Calculated properties

| Formula | Symmetry | Case | Functional | Wavenumber of the lowest-lying optical phonon at the Brillouin zone centre (negative if imaginary) [cm^-1] |
|---|---|---|---|---|
| ordered Si₂.₅Ge₀.₅C₂ | R3m | - | PET-MAD-S 1.6 (machine-learned potential) | 47.16 |
| TiAu₂ | I4/mmm | +1.6% biaxial strain in the (001) plane | r²SCAN | 110.5 |
| LaScAl₂O₆ | I-42m | - | CHGNet 0.3.0 (machine-learned potential) | -216.1 |
| Pb2SeTe | R-3m | -0.5% biaxial strain in the (0001) plane | GFN1-xTB (tight binding) | -39.00 |